Simulation summary

| formula | space group | system | method | result | experimental value |
|---|---|---|---|---|---|
| InAuS3 | C2/c, No. 15 | - | GGA-PBE | a-axis lattice constant 5.443 Å; b-axis lattice constant 12.12 Å; unit cell dimension c 7.412 Å; ρ_calc 5.878 g/cm³; average nearest-neighbor distance ⟨dNN⟩ 2.424 Å; β (conventional cell) 109.4 ° | - |
| SiC | Pnnm | - | GGA-PBEsol | a-axis lattice constant 5.093 Å; b-axis lattice constant 5.555 Å; unit cell dimension c 3.074 Å; ρ_calc 3.063 g/cm³; average nearest-neighbor distance ⟨dNN⟩ 1.743 Å | SiC (α (hexagonal), P63mc): density 3.21 g/cm³ |
| ordered Ta0.5Nb0.5P | Pc, No. 7 | - | GGA-PBEsol | a-axis lattice constant 4.688 Å; b-axis lattice constant 4.688 Å; unit cell dimension c 6.111 Å; ρ_calc 8.990 g/cm³; average nearest-neighbor distance ⟨dNN⟩ 2.513 Å; β (conventional cell) 112.6 ° | - |
| Ti2V2Mn2FeCo | P4mm, No. 99 | - | GGA-PBEsol | a-axis lattice constant 4.072 Å; unit cell dimension c 5.768 Å; ρ_calc 7.333 g/cm³; average nearest-neighbor distance ⟨dNN⟩ 2.470 Å; minimum first-shell coordination distance d_min of Co 2.494 Å; maximum first-shell bond length around cobalt 2.990 Å | - |
| CdHgBe2S4 | P3m1 | - | GGA-PBEsol | a-axis lattice constant 3.730 Å; unit cell dimension c 12.75 Å; ρ_calc 4.964 g/cm³; average nearest-neighbor distance ⟨dNN⟩ 2.230 Å; minimum first-shell coordination distance d_min of Cd 2.461 Å; maximum first-shell bond length around cadmium 2.477 Å | - |
| PbSnP2 | R3m, No. 160 | +4.5% biaxial strain in the (0001) plane | PBE+D3(BJ) | a-axis lattice constant 4.200 Å; unit cell dimension c 25.54 Å; ρ_calc 4.952 g/cm³; average nearest-neighbor distance ⟨dNN⟩ 2.594 Å; minimum first-shell coordination distance d_min of P 2.494 Å; maximum first-shell bond length around phosphorus 2.750 Å | - |
| B32 LiAl | - | - | GGA-PBE | a-axis lattice constant 6.366 Å; ρ_calc 1.746 g/cm³; average nearest-neighbor distance ⟨dNN⟩ 2.757 Å | a = 6.37 Å (δ, cubic), density 1.725 g/cm³ (δ, cubic) |
| PbCaSb4O12 | P-31m | - | GGA-PBEsol | a-axis lattice constant 5.284 Å; unit cell dimension c 10.39 Å; ρ_calc 6.124 g/cm³; average nearest-neighbor distance ⟨dNN⟩ 2.051 Å | - |
| TiNb3Ru4 | Cmmm | -2% uniaxial strain along [100] | GGA-PBE | a-axis lattice constant 6.546 Å; b-axis lattice constant 12.26 Å; unit cell dimension c 3.091 Å; ρ_calc 9.784 g/cm³; average nearest-neighbor distance ⟨dNN⟩ 2.679 Å; minimum first-shell coordination distance d_min of Nb 2.737 Å | - |
| Mn2Fe2PdNi3 | Pmmm | -0.75% uniaxial strain along [010] | GGA-PBE | a-axis lattice constant 3.553 Å; b-axis lattice constant 3.747 Å; unit cell dimension c 7.481 Å; ρ_calc 8.403 g/cm³; average nearest-neighbor distance ⟨dNN⟩ 2.542 Å; minimum first-shell coordination distance d_min of Ni 2.517 Å | - |
| cubic perovskite PbSnO3 | Pm-3m, No. 221 | - | GGA-PBEsol | a-axis lattice constant 4.075 Å; ρ_calc 9.174 g/cm³; average nearest-neighbor distance ⟨dNN⟩ 2.206 Å; minimum first-shell coordination distance d_min of Sn 2.038 Å; maximum first-shell bond length around tin 2.038 Å | PbSnO3 (phase not stated): density 8.1 g/cm³ |
| Cd2HgS2Se | P3m1, No. 156 | at 0.5 GPa | GGA-PBE | a-axis lattice constant 4.262 Å; unit cell dimension c 20.87 Å; ρ_calc 5.751 g/cm³; average nearest-neighbor distance ⟨dNN⟩ 2.598 Å; minimum first-shell coordination distance d_min of Se 2.645 Å; maximum first-shell bond length around selenium 2.682 Å | - |
| Si6GeC5 | P31m | -1.5% uniaxial strain along [11-20] | r²SCAN | a-axis lattice constant 5.549 Å; unit cell dimension c 5.282 Å; ρ_calc 3.584 g/cm³; average nearest-neighbor distance ⟨dNN⟩ 1.927 Å; minimum first-shell coordination distance d_min of Si 1.865 Å; maximum first-shell bond length around silicon 1.967 Å | - |
| ScIn2GaO6 | R3 | -3% biaxial strain in the (0001) plane | GGA-PBE | a-axis lattice constant 5.229 Å; unit cell dimension c 14.78 Å; ρ_calc 6.266 g/cm³; average nearest-neighbor distance ⟨dNN⟩ 2.019 Å; minimum first-shell coordination distance d_min of O 1.957 Å; maximum first-shell bond length around oxygen 2.285 Å | - |
| Mg2ZnO3 | P-3m1, No. 164 | - | LDA | a-axis lattice constant 2.963 Å; unit cell dimension c 7.223 Å; ρ_calc 4.899 g/cm³; average nearest-neighbor distance ⟨dNN⟩ 2.083 Å; minimum first-shell coordination distance d_min of O 2.073 Å; maximum first-shell bond length around oxygen 2.113 Å | - |
| TiNbCl6 | Fm-3m | at 1 GPa | GGA-PBEsol | a-axis lattice constant 9.470 Å; ρ_calc 2.764 g/cm³; average nearest-neighbor distance ⟨dNN⟩ 2.356 Å; minimum first-shell coordination distance d_min of Cl 2.352 Å; maximum first-shell bond length around chlorine 2.383 Å; relative volume variation -1.630 % | - |
| MgSn3O4 | P4mm | - | rev-vdW-DF2 | a-axis lattice constant 3.870 Å; unit cell dimension c 9.576 Å; ρ_calc 5.146 g/cm³; average nearest-neighbor distance ⟨dNN⟩ 2.147 Å | - |
| ZrWS2 | Pmm2, No. 25 | - | GGA-PBE | a-axis lattice constant 3.300 Å; b-axis lattice constant 3.381 Å; unit cell dimension c 5.749 Å; ρ_calc 8.782 g/cm³; average nearest-neighbor distance ⟨dNN⟩ 2.533 Å | - |
| SbP4TaO10 | Pc, No. 7 | -1% biaxial strain in the (010) plane | GGA-PBE | a-axis lattice constant 7.796 Å; b-axis lattice constant 10.19 Å; unit cell dimension c 6.700 Å; ρ_calc 3.991 g/cm³; average nearest-neighbor distance ⟨dNN⟩ 1.677 Å; minimum first-shell coordination distance d_min of O 1.587 Å | - |
| Co5Pd | P-3m1 | -2.4% uniaxial strain along [1-100] | GGA-PBEsol | a-axis lattice constant 2.490 Å; unit cell dimension c 24.41 Å; ρ_calc 9.988 g/cm³; average nearest-neighbor distance ⟨dNN⟩ 2.432 Å; minimum first-shell coordination distance d_min of Pd 2.490 Å; maximum first-shell bond length around palladium 2.861 Å | - |
| B1 CaO | - | at 0.5 GPa | GGA-PBE | a-axis lattice constant 4.823 Å; ρ_calc 3.320 g/cm³; average nearest-neighbor distance ⟨dNN⟩ 2.412 Å; average distance from the O site to its 6 nearest neighbors 2.412 Å | CaO (cubic, Fm-3m) at ambient pressure: a = 4.81 Å (powder, 298 K, X-ray diffraction), density 3.4 g/cm³ (293 K) |
| anti-CdCl2-type Cs2O | - | at 6 GPa | r²SCAN | a-axis lattice constant 3.920 Å; unit cell dimension c 18.24 Å; ρ_calc 5.782 g/cm³; average nearest-neighbor distance ⟨dNN⟩ 2.735 Å; minimum first-shell coordination distance d_min of Cs 2.735 Å; maximum first-shell bond length around cesium 2.735 Å | Cs2O (CdCl2 type, R-3m) at ambient pressure: density 4.69 g/cm³ (pycnometric); Cs2O (anti-CdCl2 type, R-3m) at ambient pressure: a = 4.256, c = 18.99 Å (single crystal, single-crystal X-ray diffraction) |
| Gd2VC4 | Ibam, No. 72 | - | PBE+U | a-axis lattice constant 7.898 Å; b-axis lattice constant 9.633 Å; unit cell dimension c 5.174 Å | - |
| ordered Ta1.5Nb0.5O5 | Amm2, No. 38 | -0.8% biaxial strain in the (001) plane | GGA-PBEsol | a-axis lattice constant 7.084 Å; b-axis lattice constant 7.092 Å; unit cell dimension c 9.534 Å; ρ_calc 5.518 g/cm³; average nearest-neighbor distance ⟨dNN⟩ 1.868 Å; minimum first-shell coordination distance d_min of Ta 1.865 Å | - |
| FeTaSe4 | P-6m2, No. 187 | spins ferromagnetic | rVV10 | a-axis lattice constant 3.448 Å; unit cell dimension c 12.46 Å; ρ_calc 7.157 g/cm³; average nearest-neighbor distance ⟨dNN⟩ 2.542 Å | - |
| AlBAs2 | R3m | +3.6% uniaxial strain along [1-100] | GGA-PBE | a-axis lattice constant 3.814 Å; unit cell dimension c 18.64 Å; ρ_calc 4.070 g/cm³; average nearest-neighbor distance ⟨dNN⟩ 2.202 Å; minimum first-shell coordination distance d_min of As 2.088 Å; maximum first-shell bond length around arsenic 2.486 Å | - |
| NaFeO2 | C2/m | - | GGA-PBEsol | a-axis lattice constant 5.337 Å; b-axis lattice constant 2.945 Å; unit cell dimension c 5.589 Å; ρ_calc 4.432 g/cm³; average nearest-neighbor distance ⟨dNN⟩ 2.086 Å; β (conventional cell) 109.0 ° | NaFeO2 (phase not stated): density 4.05 g/cm³ |
| B2 IrAl | - | -1% uniaxial strain along [111] | LDA | a-axis lattice constant 2.973 Å; ρ_calc 13.85 g/cm³; average nearest-neighbor distance ⟨dNN⟩ 2.553 Å; minimum first-shell coordination distance d_min of Ir 2.553 Å; maximum first-shell bond length around iridium 2.582 Å; average lateral strain 0.270 % | unstrained IrAl (B2, Pm-3m): a = 2.988 Å (Ir-rich, nominal 49 at.% Al, ingot alloy, XRD); unstrained IrAl (Pm-3m): density 13.709 g/cm³ (X-ray) |
| InBP2 | R3m, No. 160 | - | GGA-PBE | a-axis lattice constant 3.683 Å; unit cell dimension c 18.93 Å; ρ_calc 4.204 g/cm³; average nearest-neighbor distance ⟨dNN⟩ 2.136 Å | - |
| Ti8C5 | R-3m | - | GGA-PBE | a-axis lattice constant 6.135 Å; unit cell dimension c 14.88 Å; ρ_calc 4.552 g/cm³; average nearest-neighbor distance ⟨dNN⟩ 2.116 Å | a = 6.115, c = 14.9 Å (trigonal ordered) |
| VNbO4 | I-4m2, No. 119 | -0.75% uniaxial strain along [001] | GGA-PBE | a-axis lattice constant 3.892 Å; unit cell dimension c 9.771 Å; ρ_calc 4.663 g/cm³; average nearest-neighbor distance ⟨dNN⟩ 1.988 Å; minimum first-shell coordination distance d_min of O 1.984 Å; maximum first-shell bond length around oxygen 2.057 Å | - |
| spinel Hf3N4 | - | - | GGA-PBEsol | a-axis lattice constant 8.984 Å; ρ_calc 10.84 g/cm³; average nearest-neighbor distance ⟨dNN⟩ 2.099 Å | Hf3N4 (cubic (c-Hf3N4), I-43d): density 13.06 g/cm³ |